{"compound": "Nb2BS", "space_group": "P63/mmc", "method": "r²SCAN", "energy liberated by reaction with solid Al [eV per Al atom]": 0.52, "mass of Al taken up in step 1 relative to initial sample mass [%]": 8.8}
{"compound": "Pd3In7", "space_group": "Im-3m", "method": "r²SCAN", "energy liberated by reaction with solid Al [eV per Al atom]": 0.33, "mass of Al taken up in step 1 relative to initial sample mass [%]": 7.2}
{"compound": "ZrIn2", "space_group": "I4_1/amd", "method": "r²SCAN", "energy liberated by reaction with solid Al [eV per Al atom]": 0.45, "mass of Al taken up in step 1 relative to initial sample mass [%]": 3.4}